Computed values

## Y2GeI2 (R-3m)
rev-vdW-DF2 results
volume: 32.1 Å³/atom